First-principles data

compound & system & functional & remark & ¹¹⁵In nuclear quadrupole coupling constant (C_Q) [MHz] \\
\hline
amorphous In-Zn-O with In:Zn = 2:1 & In atom (bonded to 4 O at 2.03 to 2.09 Å), pristine structure from quench run 8 & HSE06 on r²SCAN geometries & such values missed their lab check, which had only other elements; a learned potential made the glass & 254 \\
amorphous In-Zn-O with In:Zn = 5:1 & In atom (bonded to 5 O; 2.95 Å from the defect) at an O vacancy holding two H (charge 0; as two H on metals; the missing O was bonded to 2 In and 1 Zn; nearest metals Zn at 1.9 Å, In at 2.2 Å, In at 2.4 Å, Zn at 3.2 Å and In at 3.4 Å) & HSE06 on r²SCAN geometries & such values missed their lab check, which had only other elements; a learned potential made the glass; the structure isn't a minimum in HSE06 & -165 \\